## LiV3O6(TeO3)2 (space group P-1)
DFT-r2SCAN results
average partial charge on lithium by Bader partitioning: 0.92 e
average partial charge on vanadium by Bader partitioning: 2.32 e
average partial charge on tellurium by Bader partitioning: 2.48 e
average partial charge on oxygen by Bader partitioning: -1.07 e

## LaRh$_{4}$O$_{8}$ (space group R-3m)
DFT-r2SCAN results
average partial charge on lanthanum by Bader partitioning: 2.20 e
average partial charge on rhodium by Bader partitioning: 1.39 e
average partial charge on oxygen by Bader partitioning: -0.97 e

## Cu$_{2}$Cr$_{3}$TaS$_{8}$ (space group Pmna)
DFT-r2SCAN results
average partial charge on copper by Bader partitioning: 0.61 e
average partial charge on chromium by Bader partitioning: 1.40 e
average partial charge on tantalum by Bader partitioning: 2.22 e
average partial charge on sulfur by Bader partitioning: -0.95 e

## Sr$_{2}$GeO$_{4}$ (space group Ama2)
DFT-r2SCAN results
average partial charge on strontium by Bader partitioning: 1.63 e
average partial charge on germanium by Bader partitioning: 2.36 e
average partial charge on oxygen by Bader partitioning: -1.40 e

## Ba$_{2}$CoPaO$_{6}$ (space group Fm-3m)
r²SCAN+U results
average partial charge on barium by Bader partitioning: 1.57 e
average partial charge on cobalt by Bader partitioning: 1.53 e
average partial charge on protactinium by Bader partitioning: 2.81 e
average partial charge on oxygen by Bader partitioning: -1.25 e

## BaSbF$_{6}$ (space group C2/m)
DFT-r2SCAN results
average partial charge on barium by Bader partitioning: 1.78 e
average partial charge on antimony by Bader partitioning: 2.82 e
average partial charge on fluorine by Bader partitioning: -0.77 e

## C14H10CuN2O8 (space group P-1)
r²SCAN+rVV10 results
average partial charge on nitrogen by Bader partitioning: -1.37 e
average partial charge on hydrogen by Bader partitioning: 0.24 e
average partial charge on copper by Bader partitioning: 1.20 e
average partial charge on carbon by Bader partitioning: 0.64 e
average partial charge on oxygen by Bader partitioning: -1.23 e

## KSc$_{5}$Po$_{8}$ (space group C2/m)
r²SCAN+rVV10 results
average partial charge on potassium by Bader partitioning: 0.85 e
average partial charge on scandium by Bader partitioning: 1.62 e
average partial charge on polonium by Bader partitioning: -1.12 e